First-principles data

compound & symmetry & case & method & strain perpendicular to the (010) plane [%] \\
\hline
Mg$_{4}$YSc$_{3}$Ir$_{2}$ & Amm2, No. 38 & (010)-plane biaxial strain: -0.75% & r²SCAN & 0.873 \\
InSb & Cmcm & +1.2% biaxial strain in the (010) plane & r²SCAN & -0.677 \\